isolated slab with 4 metal-atom layers built from bulk ferroelectric Pca21 Hf0.5Zr0.5O2 in the (100) orientation, polarization along c, alternating Hf and Zr planes, 2 O per 26 Å² cell on each surface replaced by 2 F each by PBEsol on r²SCAN+rVV10 geometries (remark: not checked against measurements; the bare film is only metastable) → energy change from the bare film (per O replaced by 2 F, taking up HF and giving off H2O, negative if favorable) -2.015 eV
isolated slab with 8 metal-atom layers built from bulk ferroelectric Pca21 HfO2 in the (011) orientation, polar axis along c, 1 HF adsorbed on each surface per 37 Å² cell by r²SCAN on r²SCAN+rVV10 geometries (remark: not checked against measurements; includes the effect of the field from its faces' net charge; the bare film is only metastable; it may have no barrier to the lower form; only metastable) → energy change from the bare film (per HF taken up, negative if favorable) -2.613 eV
a free-standing (100) film of 6 cation layers cut from antipolar orthorhombic (Pbca) ZrO2, indexed on a 10.1 × 5.3 × 5.1 Å cell, with 2 H2O taken up on each face per 27 Å² cell by HSE06 on r²SCAN+rVV10 geometries (remark: the same calculation in r2SCAN+rVV10 missed its lab check; the bare film is only metastable) → energy change from the bare film (per H2O taken up, negative if favorable) -1.495 eV